DFT (r2SCAN) gives hexagonal La2CuGa3 in No. 191 a G of 39 GPa and an elastic modulus (E) of 100 GPa.
DFT (r2SCAN) predicts that trigonal TlSi18As6 in No. 162 has a G of 21 GPa and an elastic modulus (E) of 52 GPa.